We ran r²SCAN on halite-type Al0.67Sc0.33N with lanthanum replacing 2.08% of the host cations (stress-free, one quasi-random Al31Sc16LaN48 cell) (remark: the same calculation in r2SCAN+rVV10 missed its lab check) and found that its total energy relative to the wurtzite structure is 202.6 meV per formula unit.
We ran r2SCAN+rVV10 on planar-constrained hexagonal h-GaN with 25% of the cations replaced by Gd (stress-free, one quasi-random Ga36Gd12N48 cell) (remark: not checked against measurements) and found that its total energy relative to the wurtzite structure is 336.0 meV per formula unit.
We ran r2SCAN+rVV10 on rock salt-type AlN:Zn,Ta (16.7% Zn, 8.33% Ta, relative to all cations) (stress-free, one quasi-random Al36Zn8Ta4N48 cell) (remark: this method missed its lab check) and found that its total energy relative to the wurtzite structure is 329.7 meV per formula unit.
We ran r2SCAN+rVV10 on planar-constrained hexagonal h-GaN with 16.7% of the cations replaced by Dy (stress-free, one quasi-random Ga40Dy8N48 cell) (remark: not checked against measurements) and found that its total energy relative to the wurtzite structure is 366.3 meV per formula unit.
We ran r²SCAN on rs-Zn0.67Mg0.33O with 8.33% Y and 4.17% charge-compensating vacancies on the cation sites (stress-free, one quasi-random Zn26Mg16Y4O48 cell) (remark: the same calculation in r2SCAN+rVV10 missed its lab check) and found that its total energy relative to the wurtzite structure is 2.4 meV per formula unit.
We ran r²SCAN on B3-type AlN with Sc at 33.3% cation-site occupancy (stress-free, one quasi-random Al32Sc16N48 cell) (remark: not checked against measurements) and found that its total energy relative to the wurtzite structure is 118.1 meV per formula unit.
We ran PBEsol on rock salt-type GaN:Mg,Nb (4.17% Mg, 2.08% Nb, relative to all cations) (stress-free, one quasi-random Ga45Mg2NbN48 cell) (remark: the same calculation in r2SCAN+rVV10 missed its lab check) and found that its total energy relative to the wurtzite structure is 761.7 meV per formula unit.
We ran r2SCAN+rVV10 on zinc blende AlN with In on 25% of the cation sites (stress-free, one quasi-random Al36In12N48 cell) (remark: not checked against measurements) and found that its total energy relative to the wurtzite structure is 34.5 meV per formula unit.
When halite-type AlN with indium replacing 50% of the host cations (stress-free, one quasi-random Al24In24N48 cell) is calculated with PBEsol (remark: the same calculation in r2SCAN+rVV10 missed its lab check), the total energy relative to the wurtzite structure is 485.5 meV per formula unit.
We ran LDA on B3-type GaN with Nd at 8.33% cation-site occupancy (stress-free, one quasi-random Ga44Nd4N48 cell) (remark: not checked against measurements; sensitive to the k-mesh or electronic state) and found that its total energy relative to the wurtzite structure is 17.9 meV per formula unit.
We ran PBEsol on halite-type AlN with gallium replacing 66.7% of the host cations (stress-free, one quasi-random Ga32Al16N48 cell) (remark: the same calculation in r2SCAN+rVV10 missed its lab check) and found that its total energy relative to the wurtzite structure is 678.8 meV per formula unit.
When layered hexagonal (flat-constrained) Al0.67Sc0.33N anion-doped with O on 12.5% of anion sites and charge-compensated by vacancies on 4.17% of cation sites (stress-free, one quasi-random Al30Sc16N42O6 cell) is calculated with r2SCAN+rVV10 (remark: not checked against measurements), the total energy relative to the wurtzite structure is 81.4 meV per formula unit.
When zinc blende AlN with Zn on 25% of the cation sites and W on 8.33% of the cation sites (stress-free, one quasi-random Al32Zn12W4N48 cell) is calculated with r²SCAN (remark: not checked against measurements), the total energy relative to the wurtzite structure is -32.4 meV per formula unit.
When rock salt GaN with Mg on 16.7% of the cation sites and Si on 16.7% of the cation sites (stress-free, one quasi-random Ga32Mg8Si8N48 cell) is calculated with PBEsol (remark: the same calculation in r2SCAN+rVV10 missed its lab check), the total energy relative to the wurtzite structure is 614.6 meV per formula unit.
We ran r2SCAN+rVV10 on planar-constrained hexagonal h-GaN with 6.25% of the cations replaced by B (stress-free, one quasi-random Ga45B3N48 cell) (remark: not checked against measurements) and found that its total energy relative to the wurtzite structure is 454.1 meV per formula unit.
When B3-type AlN with B at 8.33% cation-site occupancy (stress-free, one quasi-random Al44B4N48 cell) is calculated with r2SCAN+rVV10 (remark: not checked against measurements), the total energy relative to the wurtzite structure is 55.1 meV per formula unit.